{"formula": "LiAlSi2P4", "sg": "I-4", "xc": "DFT-HSE06", "net moment [μB/atom]": 0.00}
{"formula": "tetragonal Ca3VO4", "sg": "I4/mmm", "xc": "r2SCAN+U", "net moment [μB/atom]": 0.00}
{"formula": "trigonal W2Si2AsP5", "sg": "P3m1", "xc": "rev-vdW-DF2", "net moment [μB/atom]": 0.00}
{"formula": "tetragonal Li5MgNbP4", "sg": "P-42m", "xc": "DFT-HSE06", "net moment [μB/atom]": 0.00}
{"formula": "monoclinic CsGa3Se5", "sg": "P2_1/c", "xc": "r2SCAN+rVV10", "net moment [μB/atom]": 0.00}
{"formula": "orthorhombic LuTe2S", "sg": "Cmcm", "xc": "r2SCAN+rVV10", "net moment [μB/atom]": 0.00}
{"formula": "orthorhombic CuPd3O4", "sg": "Pmna", "xc": "r2SCAN+U", "net moment [μB/atom]": 0.00}
{"formula": "trigonal Mg4Ti2O3N3", "sg": "P-3m1", "xc": "DFT-r2SCAN", "net moment [μB/atom]": 0.00}
{"formula": "Ba2CaBi2", "sg": "Pnma", "xc": "r2SCAN+rVV10", "net moment [μB/atom]": 0.00}
{"formula": "monoclinic CsIn(TeO3)BrCl", "sg": "P2_1/c", "xc": "DFT-HSE06", "net moment [μB/atom]": 0.00}
{"formula": "orthorhombic Cd11Ge2Te11", "sg": "Pmm2", "xc": "r2SCAN+rVV10", "net moment [μB/atom]": 0.00}
{"formula": "monoclinic Ba2Pb", "sg": "C2/m", "xc": "DFT-HSE06", "net moment [μB/atom]": 0.00}
{"formula": "orthorhombic HfW2O8", "sg": "Pma2", "xc": "DFT-r2SCAN", "net moment [μB/atom]": 0.00}
{"formula": "orthorhombic Ti2Fe7Al2Si", "sg": "Immm", "xc": "DFT-r2SCAN", "net moment [μB/atom]": 0.00}
{"formula": "Cs2TeI6", "sg": "Fm-3m", "xc": "r2SCAN+rVV10", "net moment [μB/atom]": 0.00}
{"formula": "tetragonal CsHgSb", "sg": "I4/mmm", "xc": "r2SCAN+rVV10", "net moment [μB/atom]": 0.00}
{"formula": "orthorhombic Zn3Te2S", "sg": "Cmc2_1", "xc": "r2SCANh", "net moment [μB/atom]": 0.00}
{"formula": "orthorhombic Na4NiPtO4", "sg": "Pmmm", "xc": "DFT-r2SCAN", "net moment [μB/atom]": 0.00}
{"formula": "ilmenite-type CaSnO3", "xc": "DFT-r2SCAN", "net moment [μB/atom]": 0.00}
{"formula": "orthorhombic Li2Ni3TiO8", "sg": "P2_12_12_1", "xc": "r2SCAN+U", "remark": "the magnetic order is undecided", "net moment [μB/atom]": 0.14}
{"formula": "SiSeS", "sg": "C2/m", "xc": "DFT-r2SCAN", "net moment [μB/atom]": 0.00}
{"formula": "rhombohedral LuSc3Mo4C8", "sg": "R-3m", "xc": "DFT-r2SCAN", "net moment [μB/atom]": 0.00}
{"formula": "Cd2Sn2SbP3", "sg": "C2", "xc": "r2SCAN+rVV10", "net moment [μB/atom]": 0.00}
{"formula": "orthorhombic NaNiO2", "sg": "Pmmn", "xc": "r2SCAN+U", "net moment [μB/atom]": 0.00}
{"formula": "tetragonal Ti2Nb7Ag3Cd4", "sg": "P4/mmm", "xc": "DFT-r2SCAN", "net moment [μB/atom]": 0.00}
{"formula": "orthorhombic ZnAlIrO4", "sg": "Imma", "xc": "DFT-r2SCAN", "net moment [μB/atom]": 0.00}
{"formula": "hexagonal La2CuSiAs", "sg": "P6_3/mmc", "xc": "DFT-r2SCAN", "net moment [μB/atom]": 0.00}
{"formula": "orthorhombic Pt2HfO6", "sg": "Pnnm", "xc": "DFT-r2SCAN", "net moment [μB/atom]": 0.00}
{"formula": "trigonal V2Si2O7", "sg": "P-31m", "xc": "r2SCAN+U", "net moment [μB/atom]": 0.00}
{"formula": "orthorhombic TiSn3O8", "sg": "Cmmm", "xc": "DFT-r2SCAN", "net moment [μB/atom]": 0.00}
{"formula": "tetragonal La6MgIn", "sg": "P4/mmm", "xc": "DFT-r2SCAN", "net moment [μB/atom]": 0.09}
{"formula": "Tl2O", "sg": "P-3m1", "xc": "DFT-r2SCAN", "net moment [μB/atom]": 0.00}